{"formula": "Mg2Y2Cu", "sg": "C2/c", "case": "neutral Cu-on-Y antisite, 30-atom cell", "xc": "r²SCAN", "average outward displacement of the defect's nearest neighbors [Å]": -0.083, "maximum host-atom displacement [Å]": 0.401}
{"formula": "tetragonal InAu₁₂Pd₃", "sg": "P4/mmm", "case": "neutral Au vacancy (site 4 of 5), 32 atoms/cell", "xc": "r²SCAN", "average outward displacement of the defect's nearest neighbors [Å]": -0.042, "maximum host-atom displacement [Å]": 0.106}
{"formula": "orthorhombic GaSc₅N₆", "sg": "Pmmm", "case": "neutral Sc vacancy (site 1 of 3), 48 atoms/cell", "xc": "r²SCAN", "average outward displacement of the defect's nearest neighbors [Å]": 0.146, "maximum host-atom displacement [Å]": 0.169}
{"formula": "trigonal MnS₂O₆F₂", "sg": "P3̄", "case": "neutral Mn-on-S antisite defect, 33 atoms/cell", "xc": "r²SCAN+rVV10", "average outward displacement of the defect's nearest neighbors [Å]": 0.203, "maximum host-atom displacement [Å]": 0.281}
{"formula": "NbW2S3Te3", "sg": "Cm", "case": "neutral S vacancy (site 2 of 3), 27-atom cell", "xc": "r²SCAN+rVV10", "average outward displacement of the defect's nearest neighbors [Å]": -0.050, "maximum host-atom displacement [Å]": 0.162}
{"formula": "NbCoGe", "sg": "F-43m", "case": "neutral Nb vacancy, 48-atom cell", "xc": "r²SCAN", "average outward displacement of the defect's nearest neighbors [Å]": -0.095, "maximum host-atom displacement [Å]": 0.095}
{"formula": "monoclinic NbZr₃Si₄C₈", "sg": "Pm", "case": "neutral Zr-on-Si antisite defect (site 4 of 4), 32 atoms/cell", "xc": "r²SCAN", "average outward displacement of the defect's nearest neighbors [Å]": 0.222, "maximum host-atom displacement [Å]": 0.312}
{"formula": "Hf3Ta2S2Se8", "sg": "Cm", "case": "neutral Hf vacancy (site 3 of 3), 30-atom cell", "xc": "r²SCAN+D3(BJ)", "average outward displacement of the defect's nearest neighbors [Å]": 0.002, "maximum host-atom displacement [Å]": 0.325}
{"formula": "monoclinic Al₅Cu₂Ag₃", "sg": "Cm", "case": "neutral Ag-on-Al antisite defect (next to 5 Ag, 6 Al and 1 Cu), 30 atoms/cell", "xc": "r²SCAN", "average outward displacement of the defect's nearest neighbors [Å]": 0.016, "maximum host-atom displacement [Å]": 0.102}
{"formula": "cubic NiTa₃", "sg": "Pm3̄n", "case": "neutral Ni vacancy, 32 atoms/cell", "xc": "r²SCAN", "average outward displacement of the defect's nearest neighbors [Å]": 0.001, "maximum host-atom displacement [Å]": 0.022}
{"formula": "Sc3SiC", "sg": "Pm-3m", "case": "neutral Si-on-C antisite, 35-atom cell", "xc": "r²SCAN", "average outward displacement of the defect's nearest neighbors [Å]": 0.158, "maximum host-atom displacement [Å]": 0.158}
{"formula": "monoclinic Al₄CuAg₅", "sg": "Pm", "case": "neutral Ag-on-Al antisite defect (site 4 of 4), 40 atoms/cell", "xc": "r²SCAN", "average outward displacement of the defect's nearest neighbors [Å]": 0.029, "maximum host-atom displacement [Å]": 0.080}
{"formula": "trigonal Sn₃HfS₃Se₅", "sg": "P3m1", "case": "neutral Se vacancy (site 3 of 5), 36 atoms/cell", "xc": "rVV10", "average outward displacement of the defect's nearest neighbors [Å]": 0.045, "maximum host-atom displacement [Å]": 0.636}
{"formula": "InGa7P6As2", "sg": "Cm", "case": "neutral P-on-As antisite (site 2 of 2), 32-atom cell", "xc": "r²SCAN", "average outward displacement of the defect's nearest neighbors [Å]": -0.054, "maximum host-atom displacement [Å]": 0.065}
{"formula": "Sc3Ru3Ge2Si", "sg": "P-62m", "case": "neutral Ru vacancy, 27-atom cell", "xc": "r²SCAN", "average outward displacement of the defect's nearest neighbors [Å]": -0.019, "maximum host-atom displacement [Å]": 0.126}
{"formula": "zinc-blende SnC", "sg": "F-43m", "case": "neutral C-on-Sn antisite, 32-atom cell", "xc": "r²SCAN", "average outward displacement of the defect's nearest neighbors [Å]": -0.473, "maximum host-atom displacement [Å]": 0.473}
{"formula": "hexagonal AlInSc", "sg": "P6̄m2", "case": "neutral Al vacancy, 36 atoms/cell", "xc": "r²SCAN", "remark": "doubtful", "average outward displacement of the defect's nearest neighbors [Å]": -0.278}
{"formula": "orthorhombic VCa₂O₃", "sg": "Immm", "case": "neutral vanadium vacancy, 36 atoms/cell", "xc": "r²SCAN", "average outward displacement of the defect's nearest neighbors [Å]": 0.268, "maximum host-atom displacement [Å]": 0.365}
{"formula": "trigonal ordered Mg₀.₆₂₅Zn₀.₃₇₅O", "sg": "P3m1", "case": "neutral Mg vacancy (site 2 of 5), 48 atoms/cell", "xc": "r²SCAN", "average outward displacement of the defect's nearest neighbors [Å]": 0.167, "maximum host-atom displacement [Å]": 0.222}
{"formula": "trigonal Pt₂Ti₂SSe₇", "sg": "P3m1", "case": "neutral Pt vacancy (site 2 of 2), 36 atoms/cell", "xc": "r²SCAN+D3(BJ)", "average outward displacement of the defect's nearest neighbors [Å]": -0.197, "maximum host-atom displacement [Å]": 0.610}
{"formula": "rhombohedral Fe₂LaSi", "sg": "R3m", "case": "neutral Fe vacancy (site 2 of 2), 32 atoms/cell", "xc": "r²SCAN", "average outward displacement of the defect's nearest neighbors [Å]": -0.043, "maximum host-atom displacement [Å]": 0.199}
{"formula": "orthorhombic Ga₅In₃P₅As₃", "sg": "Pmm2", "case": "neutral As vacancy (next to 4 In), 32 atoms/cell", "xc": "r²SCAN", "average outward displacement of the defect's nearest neighbors [Å]": -0.283, "maximum host-atom displacement [Å]": 0.316}
{"formula": "W2Mo5", "sg": "I4/mmm", "case": "neutral W-on-Mo antisite (next to 8 Mo), 35-atom cell", "xc": "r²SCAN", "average outward displacement of the defect's nearest neighbors [Å]": 0.002, "maximum host-atom displacement [Å]": 0.003}
{"formula": "tetragonal Ir₂Zr₂La", "sg": "I4/mmm", "case": "neutral Zr vacancy, 25 atoms/cell", "xc": "r²SCAN", "average outward displacement of the defect's nearest neighbors [Å]": 0.223, "maximum host-atom displacement [Å]": 0.225}